Calculated properties

Crystal; Case; Method; ΔS with respect to the free reactants at 298 K and 1 bar [J/(mol K)]; r(Sc–Zn) for the extra bond linking the two reactants [Å]; MBO of the extra Sc–Zn bond between the two reactants; r(Sc–C) for the extra bond linking the two reactants [Å]; MBO of the extra Sc–C bond between the two reactants; r(Br–Zn) for the extra bond linking the two reactants [Å]
an intermediate of the gas-phase ligand exchange ScBr3 + Zn(C2H5)2 → Sc(C2H5)Br2 + Zn(C2H5)Br; singlet, with both the old and the new bonds, off the path; ωB97X-D3(BJ); -185.3; 2.74; 0.12; 2.67; 0.17; 2.75